First-principles data

Within PET-OMat-S (machine-learned potential), the neutral point defect V_Si (site 3 of 7) in TaTi7Si7Ge in No. 6 (32 atoms per supercell, pure elements as reference) is found to have an E_f of 1.74 eV.
The neutral point defect V_Ga (site 2 of 2) in InGaAs2 in No. 121 (32 atoms per supercell, pure elements as reference) was studied in PBEsol, where its E_f equals 3.12 eV.
Within LDA, the neutral point defect V_P in Ca3AsP2 in No. 189 (36 atoms per supercell, pure elements as reference) (remark: doubtful: it includes the strain energy of another functional's geometry) is found to have an E_f of 2.08 eV.
Within LDA, the neutral point defect V_In (site 2 of 5) in In5Al3As8 in No. 6 (32 atoms per supercell, pure elements as reference) (remark: doubtful: it includes the strain energy of another functional's geometry) is found to have an E_f of 3.46 eV.
Within optB88-vdW, the neutral point defect V_C in Ta2CN in No. 164 (32 atoms per supercell, pure elements as reference) (remark: doubtful: it includes the strain energy of another functional's geometry) is found to have an E_f of 1.74 eV.
Within LDA, the neutral point defect V_Al in Cu4Al3 in No. 148 (28-atom host supercell, Cu-rich regime) (remark: doubtful: it includes the strain energy of another functional's geometry) is found to have an E_f of 0.81 eV.
A neutral Hg-on-Cd antisite (next to 4 Te) in Cd4HgSeTe4 in Cm (30-atom cell, from the pure elements) was studied in HSE06 (remark: doubtful: it includes the strain energy of another functional's geometry), where its E_f equals 0.65 eV.
The neutral point defect V_Ga (site 2 of 3) in In4Ga3Sb7 in No. 44 (28 atoms per supercell, pure elements as reference) was studied in HSE06 (remark: doubtful: it includes the strain energy of another functional's geometry), where its E_f equals 2.97 eV.
Within r²SCAN+D4, the neutral point defect La_Li (site 2 of 3) in Li3LaAt6 in No. 5 (30 atoms per supercell, pure elements as reference) (remark: doubtful: it includes the strain energy of another functional's geometry) is found to have an E_f of 0.56 eV.
The neutral point defect V_Mn in Mn2Cr3AlS8 in No. 166 (28 atoms per supercell, pure elements as reference) was studied in SevenNet-l3i5 (machine-learned potential), where its E_f equals 1.65 eV.
A neutral Te-on-Sb antisite in NpSbTe in P4/nmm (24-atom cell, from the pure elements) was studied in PBEsol, where its E_f equals -0.26 eV.
The neutral point defect V_Pd (next to 3 As, 8 Pd and 2 Pt) in PtPd8As2 in No. 2 (33 atoms per supercell, pure elements as reference) was studied in r²SCAN, where its E_f equals 0.88 eV.